Computed values

HLE17 run on Sc2BiSbSe6 (Cm) finished: conduction-band effective mass = 0.61 m0
HSE06 run on MnPd2O6 (P-31m), neutral Pd vacancy, 27-atom cell finished: calculated largest spacing between adjacent energy levels near the Fermi level = 0.467 eV, calculated electronic gap between occupied and empty levels = 0.000 eV, net spin magnetic moment per cell = 5 μB, highest spin moment of any atom = 2.784 μB
r2SCAN run on ordered Mg0.5Hg0.5Se (Cm) finished: polycrystalline shear modulus in the Voigt-Reuss-Hill approximation = 15.25 GPa, Young's modulus (Voigt–Reuss–Hill average) = 41.46 GPa, Hill-averaged Poisson ratio = 0.360, polycrystalline longitudinal elastic wave velocity vl = 3.498 km s⁻¹, transverse sound velocity vt of the polycrystalline aggregate = 1.637 km s⁻¹, Debye temperature from elastic wave velocities = 180.8 K
r2SCAN run on Ti3Cu4Ge2 (10-10) surface (P-62m), 15.9-Å-thick slab finished: DOS near EF (about ±0.2 eV) = 0.553 states/eV per atom